Computed values

| Crystal | Symmetry | Case | Functional | Remark | Gallium-69 contact hyperfine constant [MHz] | ⁶⁹Ga anisotropic hyperfine parameter b (A∥ = a + 2b) [MHz] |
|---|---|---|---|---|---|---|
| monoclinic Ga2O3 | - | Cd_Ga defect, charge +1, spin 1, on the Ga site with 6 O at a mean 2.00 Å, about Cs symmetry, nucleus: Ga with 4 O at 1.82 to 1.89 Å, 3.33 Å from the atom with the most spin | DD-PBE0 on HSE06 geometries | the isotropic part lacks core polarization | -15.9 | 0.32 |
| hexagonal GaN | - | Mn_Ga–Al_Ga pair, charge +1, spin 3/2, about C1 symmetry, nucleus: Ga with 4 N at 1.94 to 2.00 Å, 3.2 Å from the atom with the most spin | HSE | the isotropic part lacks core polarization | 26.4 | 1.37 |
| zinc-blende GaAs | F-43m | Pd on Ga's site, charge 0, spin 3/2, about Td symmetry, nucleus: Ga with 4 As at 2.45 Å, 8.01 Å from the atom with the most spin, mean of 12 alike | DD-PBE0 on HSE06 geometries | the ground state is unsure; the isotropic part lacks core polarization | 5.40 | 0.66 |